Computed values

- Ni$_{2}$CuZn$_{5}$ in No. 139, Pd on the Cu site, 1 out of 4: AM05 N(E) within ~0.4 eV of E$_{F}$ 0.414 states/eV per atom
- Pb$_{2}$SnSe$_{3}$ in No. 12: GGA-PBEsol ΔH$_{f}$ -0.51 eV/atom
- Ta$_{2}$Cr$_{2}$O$_{11}$ in No. 166, 2D sheet, 1L: HSE06+D3 conduction band minimum below the vacuum level 6.18 eV
- Ni$_{6}$In$_{2}$N in No. 123: r²SCAN unit cell dimension a 3.778 angstrom, c 7.534 angstrom
- Ag$_{4}$Cu in No. 63, (100)-oriented surface, thickness t = 7.9 Å: HSE calculated VBM–CBM gap 0.00 eV
- CaPd4Sn2 in I4/mcm: optPBE-vdW calculated VBM–CBM gap 0.00 eV
- FrVTe$_{2}$ in No. 15: HSE (remark: doubtful: it includes the strain energy of another functional's geometry) ΔH$_{f}$ -0.89 eV/atom
- La$_{2}$Ir$_{4}$ZnGe$_{3}$ in No. 115: r²SCAN unit cell dimension a 4.244 angstrom, c 10.34 angstrom